Calculated properties

Calculations on the reaction W(CO)6 → W(CO)5* + CO* at a full inhibitor layer of aniline (bound by aniline → C6H6N* + ½ H2; 4.5 per nm²) on bare TiN(100) slab (lateral cell area 1.78 nm², under 10 Pa of gas) with transition-state theory on r2SCAN+rVV10 (remark: not checked against measurements; an unconfirmed saddle; its electronic state is in doubt; the product can fall back, so it assumes a further step that takes 1 s; with estimated vibrations) yield a lg(r_net / s⁻¹) per site, competing pathways excluded, T = 150 °C of -26.8, a lg(r_net / s⁻¹) per site, competing pathways excluded, T = 250 °C of -24.1 and a lg(r_net / s⁻¹) per site, competing pathways excluded, T = 350 °C of -22.6.
With transition-state theory on optB88-vdW//r2SCAN+rVV10, we obtain for the reaction C3H9OSi* + H* → C3H10OSi at a full inhibitor layer of (dimethylamino)trimethylsilane (bound by SiMe3(NMe2) + H* → SiC3H9* + C2H7N; 2.8 per nm²) on wurtzite CoO(0001) with 5.7 bridging OH per nm² (a model of cobalt's native oxide) (1.40 nm² cell) (remark: r2SCAN+rVV10 missed its lab check on layers' densities and losses; the saddle may be that of another motion; this method nearly closes the oxide's gap) a lg(r_net / s⁻¹) per site, competing pathways excluded, T = 150 °C of -5.3, a lg(r_net / s⁻¹) per site, competing pathways excluded, T = 250 °C of -0.7, a lg(r_net / s⁻¹) per site, competing pathways excluded, T = 350 °C of 2.3 and a lg(r_net / s⁻¹) per site, competing pathways excluded, T = 450 °C of 4.5.
With transition-state theory on rev-vdW-DF2//r2SCAN+rVV10, we obtain for the reaction [C4H11O3Si]H* + Ru(EtCp)2 → [C4H11O3Si]Ru(EtCp)* + EtCpH (Ru(EtCp)2 = bis(ethylcyclopentadienyl)ruthenium) at a full inhibitor layer of butyltrihydroxysilane (bound by Si(nBu)(OH)3 → SiC4H11O3* + ½ H2; 5.1 per nm²) on bare Ru(0001) (1.57 nm² cell, gas at 10 Pa) (remark: not checked against measurements; from a constrained structure, not a true saddle; the final products' energy is unknown; with estimated vibrations) a lg(r_net / s⁻¹) per site, competing pathways excluded, T = 150 °C of -53.7, a lg(r_net / s⁻¹) per site, competing pathways excluded, T = 250 °C of -43.8 and a lg(r_net / s⁻¹) per site, competing pathways excluded, T = 350 °C of -37.0.
Calculations on the reaction [C6H6N]* + HfCpCl3 → Cl* + [C6H6N]Hf(C5H5)Cl2 (HfCpCl3 = trichloro(cyclopentadienyl)hafnium) at a full inhibitor layer of aniline (bound by aniline + OH* → C6H6N* + H2O; 4.2 per nm²), less one molecule per cell, on amorphous HfO2 with 6.7 OH per nm² (1.19 nm² cell, gas at 10 Pa) with transition-state theory on HSE06-D3(BJ)//r2SCAN+rVV10 (remark: not checked against measurements; from a constrained structure, not a true saddle; one patch of a glass that a learned potential made; with estimated vibrations) yield a lg(r_net / s⁻¹) per site, competing pathways excluded, T = 150 °C of -2.6, a lg(r_net / s⁻¹) per site, competing pathways excluded, T = 250 °C of -2.5 and a lg(r_net / s⁻¹) per site, competing pathways excluded, T = 350 °C of -2.4.
Calculations on the reaction O-[C4H12NSi]* + HfCl4 → O-HfCl3* + [C4H12NSi]Cl at a full inhibitor layer of bis(dimethylamino)dimethylsilane (bound by SiMe2(NMe2)2 + H* → SiC4H12N* + C2H7N; 2.0 per nm²) on amorphous MoO3 with 4.1 OH per nm² (a model of molybdenum's native oxide) (1.46 nm² cell, gas at 10 Pa) with transition-state theory on optB88-vdW//r2SCAN+rVV10 (remark: not checked against measurements; an unconfirmed saddle; one patch of a glass that a learned potential made; with estimated vibrations) yield a lg(r_net / s⁻¹) per site, competing pathways excluded, T = 150 °C of -0.8, a lg(r_net / s⁻¹) per site, competing pathways excluded, T = 250 °C of 0.1 and a lg(r_net / s⁻¹) per site, competing pathways excluded, T = 350 °C of 0.0.
With transition-state theory on HSE06-D3(BJ)//r2SCAN+rVV10, we obtain for the reaction N-H* + SiCl4 → N-SiCl3* + HCl on amorphous Si3N4 with 4.3 NH2 and 4.3 NH per nm² (1.16 nm² cell, gas at 10 Pa) (remark: r2SCAN+rVV10 missed its lab check on sticking probabilities; a lower path may exist; an adduct forms first, over the path's highest saddle; includes a surface proton's move; its edge-sharing tetrahedra may be unusually reactive; one patch of a glass that a learned potential made; the adsorbed by-product has given its proton to another atom; the slab has a lower form) a lg(r_net / s⁻¹) per site, competing pathways excluded, T = 150 °C of 3.6, a lg(r_net / s⁻¹) per site, competing pathways excluded, T = 250 °C of 3.0, a lg(r_net / s⁻¹) per site, competing pathways excluded, T = 350 °C of 2.6 and a lg(r_net / s⁻¹) per site, competing pathways excluded, T = 450 °C of 2.3.
Calculations on the reaction Ru(C6H6)(chd·H)* + H2 → RuH(C6H6)* + chd·H2 on amorphous WO3 with 4.1 OH per nm² (a model of tungsten's native oxide), carrying the product of O-H* + Ru(C6H6)(chd) → O-Ru(C6H6)(chd·H)* (lateral cell area 1.46 nm², under 10 Pa of gas) with transition-state theory on optB88-vdW//r2SCAN+rVV10 (remark: not checked against measurements; a lower path may exist; one patch of a glass that a learned potential made; other bonds change too; with estimated vibrations) yield a lg(r_net / s⁻¹) per site, competing pathways excluded, T = 150 °C of -2.2, a lg(r_net / s⁻¹) per site, competing pathways excluded, T = 250 °C of -1.0, a lg(r_net / s⁻¹) per site, competing pathways excluded, T = 350 °C of -0.1 and a lg(r_net / s⁻¹) per site, competing pathways excluded, T = 450 °C of 0.6.
With transition-state theory on HSE06-D3(BJ)//r2SCAN+rVV10, we obtain for the reaction MoCl5 → MoCl4* + Cl* (opening one of the surface's Si-Ge bonds) on Si0.5Ge0.5(100) carrying OH on the Si and H on the Ge of each dimer, alternately on either side of the row (lateral cell area 1.22 nm², under 10 Pa of gas) (remark: r2SCAN+rVV10 missed its lab check on sticking probabilities; its electronic state is in doubt; one random arrangement of the alloy; the product can fall back, so it assumes a further step that takes 1 s; with estimated vibrations) a lg(r_net / s⁻¹) per site, competing pathways excluded, T = 150 °C of 2.6, a lg(r_net / s⁻¹) per site, competing pathways excluded, T = 250 °C of 4.0, a lg(r_net / s⁻¹) per site, competing pathways excluded, T = 350 °C of 3.9 and a lg(r_net / s⁻¹) per site, competing pathways excluded, T = 450 °C of 2.3.
With transition-state theory on rev-vdW-DF2//r2SCAN+rVV10, we obtain for the reaction O-H* + Ru(tmm)(CO)3 → O-Ru(CO)3(tmm·H)* (Ru(tmm)(CO)3 = tricarbonyl(trimethylenemethane)ruthenium) at a full inhibitor layer of aniline (bound by aniline + OH* → C6H6N* + H2O; 4.3 per nm²), less one molecule per cell, on a-InGaZnO4 (6.9 OH/nm²) (lateral cell area 1.16 nm², under 10 Pa of gas) (remark: not checked against measurements; one patch of a glass that a learned potential made; other bonds change too; the product can fall back, so it assumes a further step that takes 1 s; the slab has a lower form; with estimated vibrations) a lg(r_net / s⁻¹) per site, competing pathways excluded, T = 150 °C of -20.8, a lg(r_net / s⁻¹) per site, competing pathways excluded, T = 250 °C of -19.4 and a lg(r_net / s⁻¹) per site, competing pathways excluded, T = 350 °C of -18.5.
With transition-state theory on optB88-vdW//r2SCAN+rVV10, we obtain for the reaction Mo(CO)6 → Mo(CO)5* + CO* at a full inhibitor layer of aniline (bound by aniline → C6H6N* + ½ H2; 2.7 per nm²), less one molecule per cell, on clean (110) surface of tungsten (lateral cell area 1.48 nm², under 10 Pa of gas) (remark: not checked against measurements; an upper limit; other bonds change too; with estimated vibrations) a lg(r_net / s⁻¹) per site, competing pathways excluded, T = 150 °C of 4.2, a lg(r_net / s⁻¹) per site, competing pathways excluded, T = 250 °C of 4.2 and a lg(r_net / s⁻¹) per site, competing pathways excluded, T = 350 °C of 4.1.
Calculations on the reaction RuCpEt(CO)2 → C9H9O2Ru* + H* (by C-H scission; RuCpEt(CO)2 = dicarbonyl(cyclopentadienyl)(ethyl)ruthenium) on clean (0001) surface of cobalt (lateral cell area 0.84 nm², under 10 Pa of gas) with transition-state theory on rev-vdW-DF2//r2SCAN+rVV10 (remark: this method missed its lab check on sticking probabilities; assumes that the H is carried off; with estimated vibrations) yield a lg(r_net / s⁻¹) per site, competing pathways excluded, T = 150 °C of 4.2, a lg(r_net / s⁻¹) per site, competing pathways excluded, T = 250 °C of 4.2, a lg(r_net / s⁻¹) per site, competing pathways excluded, T = 350 °C of 4.1 and a lg(r_net / s⁻¹) per site, competing pathways excluded, T = 450 °C of 4.1.
With transition-state theory on r2SCAN+rVV10, we obtain for the reaction Si(NCO)4 → SiC4N4O4(CH3)* (in which the surface's Si-C bond parts, with what it took from the surface in brackets) on methylated a-SiO2 slab modeling SiOCH, bearing 2.8 Si-CH3 groups and 1.4 OH groups per nm² (lateral cell area 1.45 nm², under 10 Pa of gas) (remark: this method missed its lab check on sticking probabilities; one patch of a glass that a learned potential made; the slab may have a lower form; with estimated vibrations) a lg(r_net / s⁻¹) per site, competing pathways excluded, T = 150 °C of -25.0, a lg(r_net / s⁻¹) per site, competing pathways excluded, T = 250 °C of -20.7, a lg(r_net / s⁻¹) per site, competing pathways excluded, T = 350 °C of -17.8 and a lg(r_net / s⁻¹) per site, competing pathways excluded, T = 450 °C of -15.7.
With transition-state theory on HSE06-D3(BJ)//r2SCAN+rVV10, we obtain for the reaction O-H* + MoCl5 → O-MoCl4* + HCl at a full inhibitor layer of trimethoxy(propyl)silane (bound by Si(nPr)(OMe)3 + H* → SiC5H13O2* + CH4O; 2.3 per nm²), less one molecule per cell, on hydroxylated monoclinic ZrO2(-111) with 4.5 bridging OH nm⁻² (lateral cell area 1.33 nm², under 10 Pa of gas) (remark: not checked against measurements; other bonds change too; with estimated vibrations) a lg(r_net / s⁻¹) per site, competing pathways excluded, T = 250 °C of 4.1, a lg(r_net / s⁻¹) per site, competing pathways excluded, T = 400 °C of 4.1 and a lg(r_net / s⁻¹) per site, competing pathways excluded, T = 550 °C of 4.0.
Calculations on the reaction [C4H9S]* + TiI4 → I* + [C4H9S]TiI3 at a full inhibitor layer of butanethiol (bound by BuSH → C4H9S* + ½ H2; 6.1 per nm²), less one molecule per cell, on clean (111) surface of copper (lateral cell area 1.48 nm², under 10 Pa of gas) with transition-state theory on optB88-vdW//r2SCAN+rVV10 (remark: not checked against measurements; from a constrained structure, not a true saddle; the separated products may be too high; the top may be a constrained point on the way into the layer; with estimated vibrations) yield a lg(r_net / s⁻¹) per site, competing pathways excluded, T = 250 °C of -10.8, a lg(r_net / s⁻¹) per site, competing pathways excluded, T = 400 °C of -8.6 and a lg(r_net / s⁻¹) per site, competing pathways excluded, T = 550 °C of -7.1.
With transition-state theory on r2SCAN+rVV10, we obtain for the reaction O-H* + Si(nPr)Cl3 → O-Si(nPr)Cl2* + HCl (Si(nPr)Cl3 = trichloro(propyl)silane) on a-Al2O3 (7.2 OH/nm²) (lateral cell area 1.11 nm², under 10 Pa of gas) (remark: this method missed its lab check on sticking probabilities; a lower path may exist; an adduct forms first, over the path's highest saddle; includes a surface proton's move; one patch of a glass that a learned potential made; other bonds change too; the slab has a lower form) a lg(r_net / s⁻¹) per site, competing pathways excluded, T = 150 °C of 3.4, a lg(r_net / s⁻¹) per site, competing pathways excluded, T = 250 °C of 2.4, a lg(r_net / s⁻¹) per site, competing pathways excluded, T = 350 °C of 1.7 and a lg(r_net / s⁻¹) per site, competing pathways excluded, T = 450 °C of 1.2.
With transition-state theory on rev-vdW-DF2//r2SCAN+rVV10, we obtain for the reaction [C4H9S]* + HfCl4 → Cl* + [C4H9S]HfCl3 at a full inhibitor layer of butanethiol (bound by BuSH + OH* → C4H9S* + H2O; 5.5 per nm²), less one molecule per cell, on hydroxylated wz-ZnO(0001) slab with a bridging OH surface density of 5.6 nm⁻² (lateral cell area 1.44 nm², under 10 Pa of gas) (remark: not checked against measurements; no saddle was found; other bonds change too; the adsorbed product is only the whole precursor, with a bridging ligand; the polar slab has an unscreened field; the products lie above the transition state; with estimated vibrations) a lg(r_net / s⁻¹) per site, competing pathways excluded, T = 150 °C of -10.2, a lg(r_net / s⁻¹) per site, competing pathways excluded, T = 250 °C of -7.1 and a lg(r_net / s⁻¹) per site, competing pathways excluded, T = 350 °C of -5.0.